Computed values

triclinic ZnCd₃Se₄O₁₂ (P-1, triclinic)
functional: DFT (r2SCAN)
remark: doubtful: it includes the strain energy of another functional's geometry
energy of mixing from CdSeO3 and ZnSeO3 in the Pnma structure: 4.928 meV/atom